First-principles data

Q: What does HSE06 on r2SCAN geometries give for an O atom (bonded to 1 In and 2 Ga; to 3 Ga without the defect; 1.69 Å from the defect) at an O vacancy with one H 4.3 Å away (charge +1; as H on metal; the missing O was bonded to 1 In and 2 Ga; the metals nearest to the vacant site are Ga at 1.9 Å, In at 2.0 Å, Ga at 2.3 Å, In at 2.9 Å and Ga at 3.5 Å) in a-InGaO (In:Ga = 1:2) (remark: such values missed their lab check; a learned potential made the glass)?
A: The ¹⁷O quadrupolar coupling constant C_Q is 6.00 MHz.

Q: What does LAK on r2SCAN geometries give for an O atom (bonded to 4 Zn; 3.36 Å from the defect) at an O vacancy (charge +2; the missing O was bonded to 1 In and 3 Zn; nearest metals Zn at 2.4 Å, Zn at 2.5 Å, Zn at 2.7 Å, Zn at 3.1 Å and In at 3.1 Å) in amorphous In-Zn oxide (In:Zn = 1:5) (remark: such values missed their lab check; a learned potential made the glass; includes a lasting rearrangement of the glass; the sign means little, as η is near 1)?
A: The ¹⁷O quadrupolar coupling constant C_Q is -2.44 MHz.

Task: estimate the r2SCAN meta-GGA result for an O atom (bonded to 2 In and 2 Zn; to 3 In and 1 Zn without the defect; 2.24 Å from the defect) at interstitial H (charge -1; as H on metal; nearest metals Zn at 1.7 Å, In at 1.8 Å, In at 2.8 Å, In at 2.8 Å and Ga at 3.4 Å) in amorphous In-Ga-Zn oxide (In:Ga:Zn = 3:1:2) (remark: such values missed their lab check; a learned potential made the glass; usually not the lowest form at this charge; the sign means little, as η is near 1).
Answer: ¹⁷O quadrupolar coupling constant C_Q -1.94 MHz and EFG tensor asymmetry 0.93

Q: What does r2SCAN meta-GGA give for an O atom (bonded to 3 In at 2.00 to 2.12 Å) in amorphous In-Zn oxide (In:Zn = 5:1) (defect-free, quenched sample 6) (remark: such values missed their lab check; a learned potential made the glass)?
A: The ¹⁷O quadrupolar coupling constant C_Q is 3.66 MHz and the EFG tensor asymmetry is 0.54.